Calculated properties

Crystal, Symmetry, System, Functional, Remark, Maximum PF/τ at 300 K [×10¹⁰ W/(m K² s)], Maximum PF/τ at 600 K [×10¹⁰ W/(m K² s)], Maximum PF/τ at 900 K [×10¹⁰ W/(m K² s)]
Cs2HfF6, "P-3m1, #164", hole transport, HSE06+SOC, "The holes are so heavy that they may hop rather than move in bands, which the calculation assumes", 8.6, 10, 9.5
CaSO4·2H2O, C2/c, electrons, r2SCAN+SOC, -, 3.1, 8.5, 15